Simulation summary

## TmZrSb (#139)
DFT (r2SCAN) results
ratio of absorption cross-section to particle volume for a small sphere suspended in water at wavelengths of 400 to 700 nm: 16 μm²/μm³
ratio of absorption cross-section to particle volume for a small sphere suspended in water at wavelengths of 700 to 1350 nm: 8.1 μm²/μm³

## Sr2LaRh9 (#166)
DFT (r2SCAN) results
width of the photon-energy range with hyperbolic dispersion: 0.00 eV
avg. Im ε_inter for λ from 800 to 2500 nm: 57

## α-NbPt3
DFT (r2SCAN) results
density of states at the Fermi level with spin-orbit coupling: 0.57 per eV per atom
cohesive energy E_c including the spin-orbit interaction: 6.15 eV/atom

## Ni8GaAs2 (#12)
DFT (r2SCAN) results
Ni 3d electron count per atom (filled states): 8.9
E_F-referenced center of mass of the occupied Ni 3d partial DOS: -1.87 eV
Ga 4s electron count per atom (filled states): 1.3
E_F-referenced center of mass of the occupied Ga 4s partial DOS: -7.73 eV
Ga 4p electron count per atom (filled states): 2.6
E_F-referenced center of mass of the occupied Ga 4p partial DOS: -4.02 eV

## Pa4PuO10 (#166)
hybrid DFT (HSE06) results
theoretical VBM–CBM gap: 0.0 eV

## CaIrInGa (Cmc21)
DFT (r2SCAN) results
reflectivity (450 nm): 48 %
reflectivity (550 nm): 50 %
reflectivity (633 nm): 58 %
reflectivity (650 nm): 60 %

## C15H15NO5 (#2)
r2SCAN+rVV10 results
E_form: -0.3 eV/atom

## NbB3 (#15)
DFT (r2SCAN) results
g(E_F): 0.21 per eV per atom